DFT results

individual S atom on a defect-free, free-standing trigonal prismatic (1H) WSe₂ monolayer; rev-vdW-DF2 on r²SCAN+rVV10 geometries (remark: r2SCAN+rVV10 missed the one such barrier measured; bonds of the sheet break open; the guest pulls one of the sheet's atoms from its place; partly strain, at r2SCAN+rVV10's lattice constant); energy of the membrane-crossing transition state relative to the separated atom and sheet 1.99 eV